Q: What does r2SCAN give for CaTiP₂O₈ in C2/m?
A: The a-axis length is 7.984 Å, the b-axis length is 5.230 Å, the cell length c is 7.006 Å, the mass density is 3.156 g/cm³, the avg. NN distance rNN is 1.628 Å and the ∠(a, c) of the conventional cell is 91.73 deg.

Q: What does HSE03 give for Ag₂ZnAlTe₄ in Ama2?
A: The D(E) averaged from about 0.4 eV below to about 0.4 eV above EF is 0.311 states/eV per atom.

Task: estimate the vdW-DF-cx+SOC result for RuZn in P4/mmm (on the lattice of FeZn).
Answer: D(E) averaged from about 0.2 eV below to about 0.2 eV above EF 1.216 states/eV per atom

Task: estimate the PET-OMat-S+D3(BJ) (machine-learned potential) result for AuGaBrI₃ in P1.
Answer: B0 12 GPa

Q: What does LDA give for Cs2FeF6 in P-3m1 (spins alternating (10-10) planes) (remark: doubtful: it includes the strain energy of another functional's geometry)?
A: The energy relative to the ferromagnetically initialized state is -128.6 meV per Fe atom.

Task: estimate the PBEsol+U result for MgCu2SiSSe3 in P1 (P1 order with 50% unlike pairs) (remark: doubtful: it includes the strain energy of another functional's geometry).
Answer: relative energy vs. the Cm ordering with 67% heteroatomic pairs 15.76 meV/atom

Task: estimate the PBEsol result for Ta₅C₃Sb₂ in R-3m.
Answer: atomic volume 14.5 Å^3/atom

Task: estimate the HISS+SOC result for V₃Ta₂Al in P4/mmm (remark: doubtful: the run may have ended in a false, metastable or unconverged electronic or spin state).
Answer: atomic volume 15.3 Å^3/atom

Q: What does GAM give for Ag₂Ge₃ in P6₃/mmc?
A: The D(E) averaged from about 0.2 eV below to about 0.2 eV above EF is 0.424 states/eV per atom.

Q: What does HSEsol give for Zr2Ni12Si7 in P-3 (-3.6% biaxial strain in the (11-20) plane)?
A: The theoretical band gap is 0.00 eV.

Task: estimate the EAM (force field) result for TiWNiAl5 in P2 (+1.5% uniaxial strain along [010]) (remark: doubtful: it relaxed to a cell whose proportions differ from the given one's by over 8%).
Answer: atomic volume 16.2 Å^3/atom

Q: What does LDA give for TiAlPt10P2 in I4/mmm (remark: doubtful: it includes the strain energy of another functional's geometry)?
A: The heat of formation is -0.66 eV per atom.

Q: What does rev-vdW-DF2 give for SnTiSSe₃ in Pm?
A: The heat of formation is -0.75 eV per atom.

Q: What does BEEF-vdW give for Cd₃LaZr₂ in P4/mmm?
A: The D(E) averaged from about 0.2 eV below to about 0.2 eV above EF is 1.086 states/eV per atom.

Task: estimate the PBEsol result for BaAgCuSb₂ in P4/nmm.
Answer: heat of formation -0.53 eV per atom

Q: What does DD-RSH-CAM give for Mg₂Al₂Se₅ in P-3m1?
A: The theoretical minimum direct band gap is 2.567 eV.

Q: What does PBEsol give for ordered Al₁.₅Ga₂.₅C₃ in Pm?
A: The atomic volume is 11.9 Å^3/atom.

Task: estimate the r2SCAN result for CoRu₇ in Fm-3m (in the unit cell of CoNi₇).
Answer: D(E) averaged from about 0.2 eV below to about 0.2 eV above EF 0.675 states/eV per atom and maximum local spin moment 0.000 μB

Task: estimate the HLE17 result for 2H-tungsten telluride.
Answer: strong-absorption edge at α = 10 × 10⁴ cm⁻¹ 1.268 eV, reflectivity at 589 nm 44.40 %, real refractive index (589 nm) 4.347, imaginary refractive index (589 nm) 1.638, real refractive index (193 nm) 1.468 and imaginary refractive index (193 nm) 1.739

Task: estimate the PBEsol result for ordered Cd₀.₆Mg₀.₄Se₀.₈Te₀.₂ in R3m.
Answer: Hill shear modulus 14.61 GPa, polycrystalline Young's modulus (Hill) 39.71 GPa, elastic constant C11 71.81 GPa, elastic constant C12 37.33 GPa and elastic constant C13 32.70 GPa

Task: estimate the r²SCAN+D3(BJ) result for indium bismuthide in P4/nmm (biaxial ε∥ = +2.4%, (110) plane) (remark: doubtful: the k-mesh, or the interpolation on it, may be too coarse).
Answer: D(E) averaged from about 0.2 eV below to about 0.2 eV above EF 0.238 states/eV per atom and mean magnitude of the group velocity on the Fermi surface 5.603 10⁵ m/s

Task: estimate the MN15-L result for TiAgGa in P6₃/mmc.
Answer: D(E) averaged from about 0.2 eV below to about 0.2 eV above EF 0.863 states/eV per atom

Q: What does r2SCAN give for ordered Mg₀.₄Cd₀.₄Hg₀.₂Te in Cm?
A: The direction-averaged hole mass mh (harmonic mean) is 0.297 m0.

Task: estimate the LC-ωPBE result for Bi₂SO₅ in P1 (7.5 GPa).
Answer: theoretical band gap 8.05 eV

Task: estimate the r2SCAN result for IrTl2PO8 in Cmmm.
Answer: atomic volume 11.8 Å^3/atom

Task: estimate the r2SCAN result for ordered Hg₀.₂₅Zn₀.₇₅S₀.₅Se₀.₅ in Pmm2.
Answer: B0 67 GPa

Q: What does r2SCAN give for Cd₂SnSe₃S in Cm (uniaxial strain ∥ [001]: +1.2%)?
A: The direction-averaged hole mass mh (harmonic mean) is 0.446 m0, the energy relative to the unstrained structure is 0.425 meV/atom and the σ (uniaxial, tension positive) is 0.451 GPa.

Task: estimate the r2SCAN result for Ba2PbAsBi in Cmc21.
Answer: atomic volume 39.1 Å^3/atom

Task: estimate the PBEsol+DMFT result for CuSnOS in P4/nmm.
Answer: maximum dynamically screened moment of a d shell in the paramagnetic state 0.026 μB, highest instantaneous on-site magnetic moment of the d electrons 0.460 μB and QP mass enhancement 1.011

Task: estimate the r²SCAN+rVV10 result for C₂N₂Te₃ in Pnma (2 GPa).
Answer: maximum first-shell C–neighbour separation r_max 1.164 Å and ΔV/V -10.02 %

Task: estimate the r2SCAN result for HfNbS₄ in P-3m1 (in the unit cell of HfNbSe₄).
Answer: theoretical band gap 0.00 eV

Q: What does HSE06+D3 give for C₆HF₂N₃O₆ in C2?
A: The atomic volume is 12.7 Å^3/atom.